First-principles data

With r2SCAN, we obtain for K2ZnSiTe4 (space group C2/c) a total magnetic moment per atom of 0.00 Bohr magnetons per atom.

Calculations on Ti2MoC2 (space group C2/m) with r2SCAN yield an enthalpy of formation of -0.66 eV per atom.

With r2SCAN, we obtain for FeAl12 (space group Im-3) a crystallographic density D_x of 3.08 g/cm3, a signed distance to the hull of all other phases (positive above) of 24 meV atom⁻¹, a cohesive energy of 3.72 eV per atom and an electronic DOS g(E_F) of 0.21 per eV per atom.

With r²SCAN+DMFT at 600 K, we obtain for NaCu3Ni4O12 (space group Im-3) a magnetic-ion PDOS normalized to the total DOS at the poorer DMFT gap edge (0 when the gap is absent or determined by a wide band) of 0.00 %.